Computed values

PBEsol predicts that a single Sb adatom on Ti(0001) (remark: the program warned about an electronic state) has a nearest-neighbour distance to Ti at the saddle point for the most facile hop of 2.66 Å, a transition-state height above the clean surface's topmost atom, for the lowest-barrier hop of 2.12 Å and a magnitude of the Hirshfeld atomic spin population N↑ − N↓ of the adatom at the easiest hop's saddle point of 0.01 μB.